Simulation summary

compound & symmetry & functional & remark & V/N [Å³ per atom] \\
\hline
Zr2MnCo6Sn3 & Immm & HSE06 & doubtful & 15.4 \\